First-principles data

Cs2AgBiIBr5 (I4mm, No. 107) by PBE (remark: doubtful: it includes the strain energy of another functional's geometry) -> formation energy -1.17 eV per atom
NbP (I41md) by PET-MAD-S 1.6+D3(BJ) (machine-learned potential) -> formation energy -1.15 eV per atom